Calculated properties

Calculations on the recoil ejection of Cl from the surface of Si0.5Ge0.5(100)-(2×1), with one H on each dimer atom, then modified (added HCl: 0.8 per nm²) (kick along the outward normal to the Cl atom, which has 1 Cl-Si bond to the surface and is outermost, 1.22 nm² cell at 0 K, one trajectory after a recoil of 4.99 eV) with r2SCAN molecular dynamics yield a potential energy gain after 10.19 fs of 0.86 eV, a potential energy gain after 22.48 fs of 1.99 eV, a potential energy gain after 35.68 fs of 2.87 eV, a potential energy gain after 53.28 fs of 3.64 eV and a potential energy gain after 77.48 fs of 3.94 eV.
With r2SCAN molecular dynamics, we obtain for one impact of a neutral 25 eV Cl atom on bare (-111)-oriented monoclinic HfO$_{2}$ surface (incident along the normal, aimed at a point 0.1 Å from the highest Hf atom, on a line that passes 1.69 Å from O at the top and 0.10 Å from Hf 0.9 Å below the top, slab at 0 K, depths below the host's highest atom, negative above it) (remark: one trajectory, not a mean) a potential energy gain after 33.9 fs of 4.37 eV, a potential energy gain after 42.1 fs of 1.74 eV, a potential energy gain after 50.1 fs of 3.86 eV, a potential energy gain after 58.3 fs of 5.12 eV, a potential energy gain after 98.8 fs of 9.83 eV and a potential energy gain after 139 fs of 10.17 eV.
With r2SCAN molecular dynamics, we obtain for the recoil ejection of Cl from the surface of p(2×2)-reconstructed Si(100) slab (initially adsorbate-free, tilted dimers) with Cl added at a surface density of 6.8 nm⁻² (kick along the outward normal to the Cl atom, which has 1 Cl-Si bond to the surface and is outermost, 1.18 nm² cell at 0 K, one trajectory after a recoil of 5.109 eV) a potential energy gain after 10.13 fs of 0.96 eV, a potential energy gain after 22.52 fs of 2.16 eV, a potential energy gain after 38.03 fs of 3.20 eV, a potential energy gain after 58.63 fs of 4.00 eV and a potential energy gain after 82.47 fs of 4.23 eV.
Calculations on one impact of a neutral 15 eV Ar atom on clean W(110) (incident along the normal, aimed at a point 0.1 Å from the middle of the widest gap between the top atoms, on a line that passes 1.57 Å from W at the top and 1.73 Å from W at the top, slab at 0 K, depths below the host's highest atom, negative above it) with r2SCAN molecular dynamics (remark: one trajectory, not a mean) yield a potential energy gain after 52.1 fs of 10.95 eV, a potential energy gain after 70.2 fs of 4.38 eV, a potential energy gain after 82.6 fs of 4.80 eV, a potential energy gain after 94.1 fs of 5.74 eV, a potential energy gain after 105.5 fs of 5.89 eV and a potential energy gain after 150.3 fs of 5.80 eV.
With r2SCAN molecular dynamics, we obtain for one impact of a neutral 14 eV Ar atom on (0001) facet of a graphite crystal (incident at 45° from the normal, on a line that passes 2.00 Å from C at the top and 1.01 Å from C at the top, slab at 0 K, depths below the host's highest atom, negative above it) (remark: one trajectory, not a mean) a potential energy gain after 1.3 fs of -0.03 eV, a potential energy gain after 9.2 fs of 0.05 eV, a potential energy gain after 17.2 fs of 0.47 eV, a potential energy gain after 25.3 fs of 1.87 eV, a potential energy gain after 34.4 fs of 4.76 eV and a potential energy gain after 38.6 fs of 5.35 eV.
Calculations on the recoil ejection of TiO from the surface of surface obtained by adding 2.8 O atoms per nm² to the bare (100) face of TiN (kick along the outward normal to the group TiO as a whole, which has 5 Ti-N bonds to the surface and whose Ti lies 1.65 Å below the highest atom, 0.71 nm² cell at 0 K, one trajectory after a recoil of 7.482 eV) with r2SCAN molecular dynamics yield a potential energy gain after 12.71 fs of 1.12 eV, a potential energy gain after 23.52 fs of 2.75 eV, a potential energy gain after 39.5 fs of 4.46 eV, a potential energy gain after 59.15 fs of 5.82 eV, a potential energy gain after 90.02 fs of 6.56 eV and a potential energy gain after 132.13 fs of 6.78 eV.
Calculations on one impact of a neutral 25 eV Ar atom on rearranged form of amorphous Si3N4 with NH2 and NH (incident along the normal, on a line that passes 1.12 Å from N 4.2 Å below the top and 0.41 Å from Si 5.2 Å below the top, slab at 0 K, depths below the host's highest atom, negative above it) with r2SCAN molecular dynamics (remark: the total energy wasn't well conserved; one trajectory, not a mean; a learned potential made the glass) yield a potential energy gain after 1.2 fs of -0.01 eV, a potential energy gain after 7.1 fs of 0.06 eV, a potential energy gain after 13 fs of 0.27 eV, a potential energy gain after 19 fs of 0.57 eV, a potential energy gain after 25 fs of 0.91 eV and a potential energy gain after 31.1 fs of 2.16 eV.
Calculations on one impact of a neutral 14.3 eV Xe atom on clean Pt(111) (incident at 45° from the normal, on a line that passes 0.70 Å from Pt at the top and 1.57 Å from Pt at the top, slab at 0 K, depths below the host's highest atom, negative above it) with r2SCAN molecular dynamics (remark: one trajectory, not a mean) yield a potential energy gain after 1.3 fs of -0.07 eV, a potential energy gain after 16.5 fs of -0.11 eV, a potential energy gain after 30.6 fs of -0.11 eV, a potential energy gain after 44.8 fs of 0.02 eV, a potential energy gain after 59 fs of 0.57 eV and a potential energy gain after 73.8 fs of 1.99 eV.